Calculated properties

Within HSE06, a defect pair of a substitutional Be impurity at the B site and a substitutional Be impurity at the B site (Be_B–Be_B) in zinc-blende BN (charge -1, spin 1/2, about C2v symmetry, nucleus: Be with 4 N at 1.63 to 1.69 Å, part of the defect, 1.69 Å from the atom with the most spin, mean of 2 alike) is found to have a principal ⁹Be hyperfine value (smallest in size) of 0.05 MHz, a principal ⁹Be hyperfine value (middle in size) of 4.42 MHz and a principal ⁹Be hyperfine value (largest in size) of 5.46 MHz.

the gas-phase dissociative ionization e⁻ + Fe(C4H6)(CO) → Fe(CO)⁺ + 1,3-C4H6 + 2 e⁻ (ligand: butadiene) was studied in CCSD(T)//ωB97X-D3(BJ) (remark: not checked against measurements; a large triples correction), where its thermochemical threshold energy at 0 K equals 9.32 eV.

Within HSE06, a defect pair of interstitial H and a substitutional N impurity at the O site (H_i–N_O) in zincite (ZnO) (net spin 1 μB at charge +3 and 0 μB at charge +2) (remark: one charge is never the lowest (negative U); the pair isn't bound at some charges; such energies were too low in their lab check) is found to have a vertical emission energy if radiative (electron capture at charge +3) of 0.90 eV and a vertical photoionization energy (hole release from charge +3) of 1.65 eV.

Y on Al's site next to Zr on Al's site in α-Al2O3 (R-3c) (charge 0, spin 1/2, about C3 symmetry, nucleus: Zr with 6 O at 2.05 to 2.16 Å, part of the defect and with the most spin) was studied in r2SCAN on HSE06 geometries, where its net spin on the atom (in its Voronoi cell) equals 0.583 electrons.

Within r2SCAN, the recoil ejection of SiH3 from the surface of initially bare Si(111), with adatoms and rest atoms (2×2), then modified (added H: 15.6 per nm²) (kick along the outward normal to the group SiH3 as a whole, which has 1 Si-Si bond to the surface and whose Si lies 0.73 Å below the highest atom, 1.54 nm² cell at 0 K) is found to have a length of its Si-Si bond to the surface (before the kick) of 2.35 Å, a mean Si-H bond length within the group (before the kick) of 1.49 Å and a total Bader charge of the group (before the kick) of 0.00 e.

gaseous SbCl4 (name: antimony tetrachloride) was studied in binary-encounter-Bethe (BEB) theory on G0W0 levels//ωB97X-D3(BJ) (remark: not checked against measurements), where its electron-impact ionization rate coefficient (Maxwellian electrons, kT = 2 eV) equals 3.5e-16 m³/s, its electron-impact ionization rate coefficient (Maxwellian electrons, kT = 3 eV) equals 3.3e-15 m³/s, its electron-impact ionization rate coefficient (Maxwellian electrons, kT = 5 eV) equals 2.4e-14 m³/s and its electron-impact ionization rate coefficient (Maxwellian electrons, kT = 10 eV) equals 1.3e-13 m³/s.

Within spin-polarized r2SCAN+rVV10 on geometries relaxed without spin, a shorted capacitor of (0001)-oriented wurtzite-type GaN with (001)-oriented, NiO2-terminated LaNiO3 electrodes (8 cation planes thick, cubic perovskite LaNiO3 strained to fit the film, single domain) (remark: the same calculation in r2SCAN+rVV10 missed its lab check; an electrode reconstructed; an interface reacted; sensitive to spin; includes any change in the interface's bonding) is found to have a change in the electron barrier on polarization switching (pointing away from the electrode minus toward it) of 0.32 eV.

A free-standing (101) nanofilm (thickness 1.12 nm) of tetragonal CuAl2 (I4/mcm, no. 140) (18 atomic layers, both faces Al-terminated and cut 0.34 Å above the next Cu layer, with 4.3 H atoms/nm² adsorbed in an ordered layer on the top face) was studied in r2SCAN, where its density of states at the Fermi level (per atom of the conductor) equals 0.300 states/(eV atom).

Within LC-ωPBE-D3(BJ)/SMD//B3LYP-D4, the aqueous Si(OH)2F-OSi(OH)3 + HF reaction (Si–O cleavage, SiO2 cluster model) (2 further explicit waters, etchant at 1 mol/L, associative path) (remark: this method missed its lab check; the change with temperature is unreliable) is found to have a log10 of the Eyring rate per bond in s⁻¹ (80 °C, 1 mol/L of etchant) of 4.3.

Within r2SCAN, oxygen vacancy near the Al2SiO5/GaN(0001) interface (0.8 Å into the amorphous Al2SiO5 from interface 1, the Ga face, (0001), of GaN against Al2SiO5) (remark: one site in one model; shallow levels aren't counted; a lower structure may be missing) is found to have a stable charge with the Fermi level at the VBM of GaN of 2 e and a stable charge with the Fermi level at the CBM of GaN of 0.00 e.

Within HSE06 on r2SCAN+rVV10 geometries, polar orthorhombic (Pca21) Hf0.5Zr0.5O2 with Gd on 12.5% of the cation sites and compensating vacancies on 3.12% of the O sites ((111) film at 0% biaxial strain, one quasi-random Hf14Zr14Gd4O62 cell, uniform polarization reversal with oxygen crossing the cation planes, through Pbcm) (remark: 4f levels left out) is found to have a calculated band gap (at the transition state) of 4.86 eV.

Within one-shot HSE06 on r2SCAN+rVV10 orbitals and geometries, a freestanding (-111)-oriented monoclinic Hf0.5Zr0.5O2 (P21/c) thin film with a thickness of 6 cation layers (Hf and Zr in alternate planes, bare, doped with 2 Lu for Hf and 1 O vacancy per 44 Å² cell, dopants in the second cation layer) (remark: the same calculation in r2SCAN+rVV10 missed its lab check; includes a move of the O vacancy to the surface) is found to have a segregation energy from the film's middle (negative if favorable) of -0.478 eV per Lu.